orthorhombic ordered Hg0.75Zn0.25Se0.25S0.25Te0.5 (Amm2) | r2SCAN+D3(BJ)-ATM | energy relative to the composition-weighted average of Hg3ZnSe2Te2 and Hg3ZnS2Te2 in their Amm2 forms: -3.270 meV/atom